Task: estimate the r²SCAN+rVV10 with HSE06 band edges result for the Ba3P4(110)/MgRh2O4(100) heterojunction.
Answer: valence band discontinuity ΔEv (positive if higher in Ba3P4) 1.01 eV and conduction band discontinuity ΔEc (positive if higher in Ba3P4) -1.03 eV